Computed values

Ni3Cu2 [R-3m], (10-11) surface, 8.5 Å film by EAM (force field) → surface formation energy 2.9 J m⁻²
(010) monoclinic Fr2Zn2Te3 surface [C2/m], 8.9 Å thick film by mBEEF (remark: doubtful: it includes the strain energy of another functional's geometry) → surface formation energy 0.1 J m⁻²